EuInSbBi (space group P6/mmm) by PBE+U => computed gap between filled and empty bands at the mesh's k-points, which can be wider than the band gap (0 if under 0.1 eV) 0.00 eV
DyY9FeIn3 (space group P6_3/mmc) by PBE (remark: 4f levels left out) => computed gap between filled and empty bands at the mesh's k-points, which can be wider than the band gap (0 if under 0.1 eV) 0.00 eV
V2WFe3Co6 (space group R3m) by PBE => computed gap between filled and empty bands at the mesh's k-points, which can be wider than the band gap (0 if under 0.1 eV) 0.00 eV
Eu3Fe2C6 (space group P63/m) by PBE+U => computed gap between filled and empty bands at the mesh's k-points, which can be wider than the band gap (0 if under 0.1 eV) 0.00 eV
Cr6Fe8Ni8As7 (space group I-42m) by PBE => computed gap between filled and empty bands at the mesh's k-points, which can be wider than the band gap (0 if under 0.1 eV) 0.00 eV
LaCoAl2 (space group Cmcm) by PBE => computed gap between filled and empty bands at the mesh's k-points, which can be wider than the band gap (0 if under 0.1 eV) 0.00 eV
K2MnFeF7 (space group Imma) by r2SCAN => computed gap between filled and empty bands at the mesh's k-points, which can be wider than the band gap (0 if under 0.1 eV) 0.68 eV
HfNi4P2 (space group P42/mnm) by PBE => computed gap between filled and empty bands at the mesh's k-points, which can be wider than the band gap (0 if under 0.1 eV) 0.00 eV